Relaxed structures from a DFT study of the reaction O-H* + O-Co(iPr-amd)* → (O)2Co* + HiPr-amd (later ligand exchange; following O-H* + Co(iPr-amd)2 → O-Co(iPr-amd)* + HiPr-amd; the grafted Co is bonded to one O of the surface; iPr-amd = N,N'-diisopropylacetamidinato) on amorphous SiO2 with 4.1 OH per nm²

They can include metastable forms and reference structures, such as a clean host or a free molecule. Learned potentials proposed many of the starting structures, and made any amorphous part.

A slab (CoH10O60Si29, net moment 3 μB), relaxed in r2SCAN+rVV10 with the first 34 atoms held:
100
Lattice="12.0481 0 0 -0.1842 12.0409 0 0 0 27.5" pbc="T T F"
H 6.495 8.504 6
H 1.397 2.37 6.221
H 5.891 4.253 6.189
H 11.44 11.547 6.236
O 0.269 11.59 6.618
O 0.771 2.226 6.933
O 8.161 3.645 7.092
H 10.634 4.226 7.212
Si 6.606 3.958 7.436
Si 6.571 8.685 7.449
Si 0.771 0.764 7.654
O 7.192 10.182 7.744
H 2.94 4.14 7.884
Si 9.444 3.98 8.027
O 5.941 2.668 8.148
O 7.549 7.546 8.092
O 5.076 8.57 8.086
O 2.237 0.405 8.21
O 6.488 5.182 8.481
O 9.145 0.083 8.704
O 11.695 0.874 8.784
O 9.067 5.368 8.81
O 3.884 10.753 8.875
O 9.703 2.679 8.951
Si 7.654 6.183 8.968
Si 7.948 10.878 9
Si 3.326 0.06 9.346
Si 10.2 1.178 9.301
Si 4.285 9.267 9.312
O 8.806 9.659 9.647
O 2.968 8.441 9.835
O 6.863 11.426 10.101
O 5.329 9.28 10.562
O 2.308 11.819 10.685
Si 3.01 4.292 9.331
O 3.009 5.887 9.478
O 4.474 1.166 9.665
Si 5.364 2.521 9.668
O 4.382 3.75 9.986
O 1.811 3.563 10.146
O 7.316 6.398 10.54
Si 2.843 7.024 10.582
O 6.532 2.669 10.8
O 10.389 1.101 10.896
Si 9.185 9.475 11.221
O 1.403 6.786 11.287
O 10.687 9.94 11.518
O 11.742 3.287 11.563
O 4.118 7.054 11.599
Si 1.309 3.295 11.666
O 8.985 7.958 11.705
Si 7.123 11.527 11.71
O 9.076 3.209 11.771
O 8.031 0.895 11.899
Si 10.472 2.364 11.907
Si 4.958 8.418 11.92
Si 7.641 2.45 11.964
Si 7.641 7.09 11.953
Si 1.995 0.26 12.137
O 8.174 10.376 12.11
O 1.928 1.89 12.225
O 0.332 11.721 12.326
O 6.407 8.013 12.473
O 1.724 4.553 12.627
Si 1.18 6.089 12.744
Si 11.493 10.476 12.806
O 5.912 11.496 12.796
O 4.036 9.299 12.901
O 7.91 6.103 13.207
O 11.709 6.119 13.313
O 2.716 11.595 13.282
O 10.733 1.792 13.394
O 0.298 9.225 13.356
O 7.183 2.706 13.495
O 2.003 7.098 13.729
O 10.512 11.122 13.94
Si 3.362 10.284 13.996
Si 10.34 0.602 14.408
Si 1.197 8.354 14.402
Si 5.925 11.445 14.455
O 8.733 0.649 14.553
Si 8.196 6.686 14.712
Si 7.606 1.823 14.828
Si 11.172 6.463 14.841
O 9.722 7.204 14.757
H 7.965 10.68 14.778
O 2.308 9.429 14.905
O 7.064 10.379 14.947
O 4.524 10.839 14.961
O 6.307 0.874 15.111
H 7.069 8.671 15.063
O 7.126 7.718 15.273
O 0.165 7.614 15.427
O 11.007 5.104 15.675
O 8.106 5.397 15.75
O 11.108 1.004 15.779
H 7.285 4.891 15.802
Co 9.57 4.002 15.859
O 8.168 2.789 15.956
H 11.117 0.388 16.513

A slab (CoH10O60Si29, net moment 3 μB), relaxed in r2SCAN+rVV10 with the first 34 atoms held:
100
Lattice="12.0481 0 0 -0.1842 12.0409 0 0 0 27.5" pbc="T T F"
H 6.495 8.504 6
H 1.397 2.37 6.221
H 5.891 4.253 6.189
H 11.44 11.547 6.236
O 0.269 11.59 6.618
O 0.771 2.226 6.933
O 8.161 3.645 7.092
H 10.634 4.226 7.212
Si 6.606 3.958 7.436
Si 6.571 8.685 7.449
Si 0.771 0.764 7.654
O 7.192 10.182 7.744
H 2.94 4.14 7.884
Si 9.444 3.98 8.027
O 5.941 2.668 8.148
O 7.549 7.546 8.092
O 5.076 8.57 8.086
O 2.237 0.405 8.21
O 6.488 5.182 8.481
O 9.145 0.083 8.704
O 11.695 0.874 8.784
O 9.067 5.368 8.81
O 3.884 10.753 8.875
O 9.703 2.679 8.951
Si 7.654 6.183 8.968
Si 7.948 10.878 9
Si 3.326 0.06 9.346
Si 10.2 1.178 9.301
Si 4.285 9.267 9.312
O 8.806 9.659 9.647
O 2.968 8.441 9.835
O 6.863 11.426 10.101
O 5.329 9.28 10.562
O 2.308 11.819 10.685
Si 3.017 4.292 9.321
O 3.012 5.889 9.442
O 4.466 1.168 9.659
Si 5.358 2.519 9.665
O 4.385 3.756 9.984
O 1.816 3.558 10.127
O 7.342 6.407 10.545
Si 2.841 7.014 10.556
O 6.509 2.633 10.81
O 10.35 1.098 10.897
O 1.386 6.761 11.231
Si 9.164 9.498 11.24
O 11.733 3.29 11.505
Si 1.302 3.291 11.64
O 4.118 7.023 11.57
O 10.617 10.049 11.62
O 9.027 3.221 11.682
O 8.994 7.978 11.728
Si 7.078 11.516 11.71
Si 10.432 2.406 11.851
Si 4.953 8.391 11.906
O 7.962 0.884 12.017
Si 7.615 2.457 11.979
Si 7.662 7.084 11.974
Si 1.996 0.258 12.141
O 8.114 10.361 12.112
O 1.926 1.894 12.218
O 0.325 11.757 12.367
O 6.393 7.974 12.482
O 1.718 4.55 12.603
Si 1.161 6.087 12.695
O 5.818 11.407 12.724
O 3.983 9.247 12.867
Si 11.413 10.597 12.917
O 7.966 6.088 13.208
O 11.697 6.06 13.289
O 2.722 11.578 13.276
O 10.638 1.909 13.357
O 7.198 2.807 13.505
O 0.146 9.301 13.486
O 1.934 7.153 13.657
Si 3.338 10.238 13.971
O 10.499 11.339 14.059
Si 1.123 8.371 14.4
Si 5.884 11.395 14.379
Si 10.322 0.83 14.521
O 8.721 0.87 14.779
Si 8.183 6.53 14.77
O 6.179 0.859 14.938
Si 7.429 1.889 14.851
Si 11.322 6.262 14.886
O 2.268 9.415 14.886
O 7.129 10.474 14.89
O 4.533 10.727 14.934
H 7.972 10.947 14.909
O 9.771 6.634 15.018
H 7.377 8.755 14.96
O 7.391 7.827 15.253
O 0.157 7.55 15.428
O 11.649 4.891 15.673
O 7.557 5.37 15.748
O 11.149 1.407 15.782
Co 11.47 3.154 15.876
H 7.583 3.778 16.007
O 7.575 2.805 16.145
H 6.878 5.73 16.327
